compound & symmetry & case & functional & distance between the Al-Sb neighbours that the load stretches most (at 12.5% tensile strain) [Å] & distance between the Al-Sb neighbours that the load stretches most (at 15% tensile strain) [Å] & distance between the Al-Sb neighbours that the load stretches most (at 17.5% tensile strain) [Å] & distance between the Al-Sb neighbours that the load stretches most (at 20% tensile strain) [Å] \\
\hline
AlSb & F-43m & in tension along [111], other stresses relaxed & DFT (r2SCAN) & 2.935 & 3.016 & 3.112 & 3.220 \\